Simulation summary

Calculations on an As atom (bonded to 2 Ga at 2.44 to 2.47 Å and 1 In at 2.63 Å; 1.6 Å from the defect's centre; 0.6 Å into the In0.5Ga0.5As from the interface) at an As dangling bond (backed by two Ga and one In) with added F (charge -2; 1.7 Å into the In0.5Ga0.5As from the interface) in a stack of Al2O3 on In0.5Ga0.5As(110) with PBEsol ΔSCF on HSE06 geometries (remark: atoms' shifts narrowly missed their lab check; one small model of the interface; the alloy is an ordered stand-in; the passivant doesn't stay bonded at the defect; the defect has rebonded away from its first site) yield an As 3d core-level shift relative to the same atom in the defect-free structure of -1.24 eV, an initial-state contribution to the As 3d core-level shift relative to the same atom without the defect of -1.06 eV and a final-state relaxation contribution to the As 3d BE shift vs. the same atom with no defect of -0.18 eV.
With r2SCAN ΔSCF, we obtain for Ga on As's site next to Si on As's site in zinc-blende GaAs (F-43m) (charge -1, atom: As with 4 Ga at 2.42 to 2.46 Å, 4.0 Å from the defect) (remark: such values missed their lab check; one k-point can split like atoms by about 0.3 eV) a ΔE$_B$(As 3d) relative to the perfect crystal of -0.41 eV, an initial-state component of the arsenic 3d XPS chemical shift, referenced to the defect-free host of -0.39 eV and a core-hole screening component of the arsenic 3d XPS chemical shift vs. the defect-free crystal of -0.02 eV.
Calculations on a defect pair of As on the Si site and Mg on the Si site in 4H-SiC (4H polytype, charge -1, on the Si site with 4 C at 1.88 to 1.89 Å, atom: As with 4 C at 1.85 to 1.94 Å, part of the defect) with PBEsol ΔSCF on r2SCAN geometries (remark: such values missed their lab check) yield a ΔE$_B$(As 3d) relative to As_Si (q = +1) of -0.94 eV.
With HSE06 ΔSCF on r2SCAN geometries, we obtain for a defect pair of Sn on the In site and the In vacancy in CuAu-type In$_{0.5}$Ga$_{0.5}$As (In and Ga in alternate (001) planes (the real alloy is mostly random), charge -2, atom: As with 2 Ga at 2.45 Å and 1 In at 2.61 Å, 2.2 Å from the defect) (remark: such values missed their lab check; one k-point can split like atoms by about 0.3 eV) a ΔE$_B$(As 3d) relative to the perfect crystal of -0.97 eV.